Calculated properties

compound  symmetry  theory  result  experiment
C32H40N2O4  P1  r²SCAN+rVV10  effective mass of holes in the c direction 19 m₀; hole band mass in a direction inclined at 4° to [100] 24 m₀  -
Li₂NaBO₃  P2₁/c  DFT-r2SCAN  mh* (9° from c) 9.5 m₀; b-axis hole effective mass 16 m₀; hole effective mass at 9° from the normal to the bc plane 23 m₀  -
DyTb₂Cs₃S₆  C2/m  r²SCAN+rVV10  b-axis hole effective mass 0.70 m₀; hole effective mass along [100] 0.70 m₀; out-of-plane hole effective mass (⊥ ab) 4.8 m₀  -
monoclinic lanthanum tantalate  -  DFT-r2SCAN  hole mass 20° off the ab-plane normal 3.0 m₀; b-axis hole effective mass 3.4 m₀; hole band mass in a direction inclined at 20° to [100] 4.4 m₀  -
Pb2ZrTiO6  Cc  DFT-r2SCAN  hole mass 4° off the ab-plane normal 0.47 m₀; b-axis hole effective mass 1.2 m₀; hole band mass in a direction inclined at 4° to [100] 1.2 m₀  -
OsAg₂Cl₄F₂  C2/m  r²SCAN+rVV10  b-axis hole effective mass 0.89 m₀; hole effective mass mh* at 21° to the [101] axis 40 m₀  -
La2MgIrO6  P21/c  DFT-r2SCAN  b-axis hole effective mass 2.4 m₀; hole band mass in a direction inclined at 7° to [100] 3.3 m₀; hole mass 7° off the ab-plane normal 16 m₀  -
WGd₂NaO₆  C2/m  r²SCAN+U  hole band mass in a direction inclined at 4° to [100] 13 m₀; b-axis hole effective mass 14 m₀  -
ZrTb₃Na₃S₈  R3̄m  DFT-r2SCAN  basal-plane hole effective mass 0.74 m₀; effective mass of holes in the c direction 3.0 m₀  -
Cu₄Li₂S₃  C2/m  DFT-r2SCAN  b-axis hole effective mass 0.20 m₀; hole effective mass mh* at 2° to the [101̄] axis 1.7 m₀; hole effective mass mh* at 24° to the [101] axis 2.0 m₀  -
Fe₄CoBi₅O₁₅  P1  r²SCAN+U  hole effective mass at 31° from the normal to the bc plane 1.1 m₀; hole effective mass mh* at 26° to the [11̄1] axis 1.4 m₀; hole effective mass mh* at 27° to the [011] axis 7.4 m₀  -
MoKO₂F₃  Imma  DFT-r2SCAN  hole effective mass along [100] 1.5 m₀  -
CrBa₃O₆  Cmc2₁  DFT-r2SCAN  effective mass of holes in the c direction 1.1 m₀  -
AuKH₂F₈  C2/m  DFT-r2SCAN  hole effective mass along [100] 2.5 m₀; b-axis hole effective mass 3.3 m₀  -
cadmium sulphide (CdS)  R3m  r²SCAN+rVV10  basal-plane hole effective mass 1.1 m₀; effective mass of holes in the c direction 1.4 m₀  CdS (wurtzite, P63mc): hole mass = 0.7 m_e (in the basal plane, A valence band), hole mass = 0.81 m_e (along c, B valence band)
PbMgCo2F8  P2/m  r²SCAN+U  hole band mass in a direction inclined at 13° to [100] 1.9 m₀; hole mass 13° off the ab-plane normal 2.1 m₀; b-axis hole effective mass 3.9 m₀  -
TiCu₂S₃  Cc  DFT-r2SCAN  hole effective mass at 4° from the normal to the bc plane 0.85 m₀; b-axis hole effective mass 1.4 m₀; mh* (4° from c) 2.3 m₀  -
Np₃Tl₃NaS₈  R3̄m  r²SCAN+rVV10  basal-plane hole effective mass 1.5 m₀; effective mass of holes in the c direction 1.5 m₀  -
Rb₃OI  P6₃/mmc  r²SCAN+rVV10  basal-plane hole effective mass 7.1 m₀; effective mass of holes in the c direction 4.9 m₀  -
CsKMnBr4  P21/m  r²SCAN+U+rVV10  b-axis hole effective mass 0.50 m₀; hole effective mass along [100] 30 m₀  -
Zr₂BaO₅  C2/m  DFT-r2SCAN  b-axis hole effective mass 3.0 m₀; effective mass of holes in the c direction 3.6 m₀  -
ZnSrSbBr  R3̄m  r²SCAN+rVV10  basal-plane hole effective mass 0.40 m₀  -
C20H13N3OS  P-1  r²SCAN+rVV10  effective mass of holes in the [110] direction 1.6 m₀; hole mass 14° off the ab-plane normal 21 m₀  -
ReCs₂Cl₄F₂  C2/m  r²SCAN+rVV10  hole effective mass along [100] 5.1 m₀; b-axis hole effective mass 14 m₀  -
Lu₂SrSe₄  Pnma  r²SCAN+rVV10  hole effective mass along [100] 0.30 m₀; effective mass of holes in the c direction 1.2 m₀; b-axis hole effective mass 2.0 m₀  -
NaCm(SeO₄)₂  P1̄  DFT-r2SCAN  mh* (17° from c) 7.0 m₀; hole mass 20° off the (010) normal 20 m₀; hole band mass in a direction inclined at 10° to [100] 43 m₀  -
C₂H₆Br₂S  P2₁/c  r²SCAN+rVV10  hole band mass in a direction inclined at 12° to [100] 3.5 m₀; b-axis hole effective mass 3.8 m₀; hole mass 12° off the ab-plane normal 12 m₀  -
Ac₂NdNa₃Te₆  C2/m  r²SCAN+rVV10  hole effective mass mh* at 20° to the [101̄] axis 0.47 m₀; b-axis hole effective mass 1.9 m₀; hole effective mass mh* at 21° to the [101] axis 1.9 m₀  -
Y₃Li₄SbS₈  R3̄m  DFT-r2SCAN  basal-plane hole effective mass 0.55 m₀; effective mass of holes in the c direction 1.1 m₀  -
C19H15N3  P-1  r²SCAN+rVV10  hole effective mass mh* at 11° to the [101] axis 4.9 m₀; hole effective mass mh* at 26° to the [011̄] axis 14 m₀; hole effective mass mh* at 23° to the [11̄1̄] axis 22 m₀  -
C32H37BrO5  P1  r²SCAN+rVV10  hole effective mass mh* at 8° to the [110] axis 20 m₀; hole effective mass mh* at 20° to the [11̄0] axis 32 m₀  -
AgNi2F6  P-1  r²SCAN+U  hole effective mass mh* at 7° to the [101̄] axis 2.5 m₀; hole effective mass mh* at 34° to the [11̄0] axis 14 m₀; hole mass 19° off the (010) normal 17 m₀  -